{"compound": "the reaction SiClN(C(CH3)(NCH(CH3)2))(CH(CH3)2)* → iPr-amd* + SiCl* on Co/Si-terminated CoSi2(110)", "system": "iPr-amd: N,N'-diisopropylacetamidinate", "method": "RPBE//rev-vdW-DF2", "remark": "no saddle, as the path falls straight to the products", "peak energy of the proposed reaction pathway with respect to the adsorbed reactant [eV]": 0.26}
{"compound": "reaction CoO(Cp)* → Co(Cp)* + O* on Co(0001)", "method": "harmonic transition-state theory on rev-vdW-DF2", "remark": "this method missed its lab check on barriers; the barrier may be too low, as DFT didn't follow the whole path; the barrier may be far too high, as the path may not begin at the reactant's lowest pose", "log10 of the forward rate coefficient in s⁻¹ at 200 °C": 5.8, "log10 of the forward rate coefficient in s⁻¹ at 300 °C": 7.0, "log10 of the forward rate coefficient in s⁻¹ at 400 °C": 7.8, "base-10 logarithm of the per-site reverse rate constant in s⁻¹ at 300 °C and unit coverages": 6.6}
{"compound": "CaF2", "space_group": "Fm-3m", "system": "Si on F's site", "method": "HSE", "remark": "the host's gap may be too narrow", "(3+/2+) triple donor level above the valence band [eV]": 5.44, "(3+/2+) triple donor level below the conduction band [eV]": 4.01, "(2+/+) double donor level above the valence band [eV]": 5.82, "(2+/+) double donor level below the conduction band [eV]": 3.62, "(-/2-) double acceptor level above the valence band [eV]": 7.85, "(-/2-) double acceptor level below the conduction band [eV]": 1.60}
{"compound": "O-site N in amorphous In-Ga mixed oxide ([In]:[Ga] = 1:2)", "system": "at an O site originally bonded to Ga at 1.79 Å, Ga at 1.83 Å", "method": "DD-PBE0", "remark": "a learned potential made the glass; not checked against measurements, and a related check on crystals missed; one site in one model", "(+/-) transition level below the conduction band [eV]": 1.32, "(+/-) transition level above the valence band [eV]": 2.75}
{"compound": "single Co atom adsorbed on monolayer 1T-SnS2", "method": "GGA-PBEsol", "remark": "the same calculation in r2SCAN+rVV10 missed its lab check on barriers", "ΔE_hop, easy direction [eV]": 1.544}
{"compound": "zinc blende ZnO with Sr on 8.33% of the cation sites", "system": "stress-free, one quasi-random Zn44Sr4O48 cell", "method": "DFT-LDA", "remark": "the same calculation in HSE06 missed its lab check", "calculated electronic band gap (counting any defect levels) [eV]": 0.93}
{"compound": "InGaZnO4 quenched into the amorphous state at 270 K ps⁻¹", "system": "O atom (bonded to 1 In and 2 Ga at 1.84 to 2.12 Å), melt-quench model no. 3, without defects", "method": "r2SCAN with semicore states", "remark": "such values missed their lab check; a learned potential made the glass", "¹⁷O QCC (C_Q) [MHz]": 5.13}
{"compound": "nickel monoaluminide", "space_group": "Pm-3m, cubic", "system": "W substitutional on Al", "method": "GGA-PBEsol", "remark": "not checked against measurements", "formation energy relative to the most stable W site in the extreme Ni-rich limit, where a native defect has zero formation energy [eV]": 0.00, "formation energy relative to the most stable W site in the extreme Al-rich limit, where a native defect has zero formation energy [eV]": 0.57, "ΔE_f relative to the most stable W site (midpoint chemical potentials) [eV]": 0.00}
{"compound": "the gas-phase reaction WF5(NEt2) → WF5 + NEt2", "method": "a collision-limit estimate on CCSD(T)//PBE0-D3(BJ)", "remark": "not checked against measurements", "log10 of an upper bound on the high-pressure rate constant in s⁻¹ at 200 °C": -14.5, "log10 of an upper bound on the high-pressure rate constant in s⁻¹ at 300 °C": -8.4, "log10 of an upper bound on the high-pressure rate constant in s⁻¹ at 400 °C": -4.1}
{"compound": "ionizing collision of an electron with a free SnFI molecule producing SnI + F⁺ + 2e", "method": "r2SCAN-D4//ωB97X-D3(BJ)", "remark": "not checked against measurements", "thermochemical threshold E_th(0 K) [eV]": 22.51}
{"compound": "low quartz (silica)", "system": "P substitutional on Si adjacent to a F substitutional on O, charge +1, spin 1/2, about C1 symmetry, nucleus: O with 1 P at 1.54 Å and 1 Si at 1.69 Å, 1.54 Å from the atom with the most spin", "method": "r2SCAN on HSE06 geometries", "remark": "this charge is never the stable one; in a test radical the isotropic part was over 25% off the all-electron value", "¹⁷O Fermi contact term [MHz]": -49.1, "¹⁷O axial hyperfine parameter b with A∥ = a + 2b [MHz]": -20.1}
{"compound": "SiH4/Si(111)-(2×2) adatom/rest-atom reconstruction (bare)", "system": "associative (non-dissociative) adsorption at 0.65 nm⁻²", "method": "r2SCAN+rVV10", "energy cost of deforming the surface to its adsorbed geometry [eV]": 0.00, "adsorbate deformation energy [eV]": 0.00, "interaction energy of the strained adsorbate and surface in the distortion/interaction analysis [eV]": -0.25, "adsorption energy contribution from nonlocal vdW correlation [eV]": -0.15, "ZPE change on adsorption [eV]": 0.02, "highest harmonic wavenumber of the adsorbate [cm^-1]": 2236}